Simulation summary

When Hf4 S2 Se10 Ti1 Zr1 (#1) is calculated with rev-vdW-DF2, the enthalpy of mixing ΔH_mix from the Cm end members Hf2TiSSe5 and Hf2ZrSSe5 is 1.761 meV per atom.